{"compound": "AgAu6In", "space_group": "P-6m2, #187", "method": "PET-MAD-S 1.6 (machine-learned potential)", "isotropic shear modulus μ (Hill approximation) [GPa]": 22.13, "Hill-averaged Young's modulus [GPa]": 62.05, "single-crystal elastic constant C11 [GPa]": 139.8, "single-crystal elastic constant C12 [GPa]": 95.75, "single-crystal elastic constant C13 [GPa]": 86.27, "single-crystal elastic constant C33 [GPa]": 135.5}